DFT results

* TaO(AsO₄) in Cc: DFT-r2SCAN (remark: without LO-TO splitting) highest optical phonon frequency at Γ 1023 cm^-1
* Mg₂Hf₃O₈ in P4₃32: r2SCAN0 (remark: without LO-TO splitting) highest optical phonon frequency at Γ 729 cm^-1
* delafossite AgTaN₂: DFT-HSE06 (remark: without LO-TO splitting) highest optical phonon frequency at Γ 758 cm^-1
* Ca₃CdO₄ in I4/mmm: DFT-r2SCAN (remark: without LO-TO splitting) highest optical phonon frequency at Γ 394 cm^-1
* Li2Sr4(O2)5 in C2/m: r2SCANh (remark: without LO-TO splitting) highest optical phonon frequency at Γ 962 cm^-1
* ZnAlON in I4₁md: r2SCANh (remark: without LO-TO splitting) highest optical phonon frequency at Γ 672 cm^-1
* Li5Sc4TiIr4InSn5 in I-4: r2SCANh (remark: without LO-TO splitting) highest optical phonon frequency at Γ 410 cm^-1
* Cs2LiTaO4 in Pca21: r2SCANh (remark: without LO-TO splitting) highest optical phonon frequency at Γ 867 cm^-1
* CaZn₂Si₄As₆ in P3: DFT-r2SCAN (remark: without LO-TO splitting) highest optical phonon frequency at Γ 513 cm^-1
* InSb₂S₄Cl in C2/m: r2SCAN+rVV10 (remark: without LO-TO splitting) highest optical phonon frequency at Γ 343 cm^-1
* ordered Hf₀.₅Ti₀.₅O₂ in P1̄: r2SCANh (remark: without LO-TO splitting) highest optical phonon frequency at Γ 813 cm^-1
* CdIn₃AsSe₄ in R3m: r2SCAN+rVV10 (remark: without LO-TO splitting) highest optical phonon frequency at Γ 233 cm^-1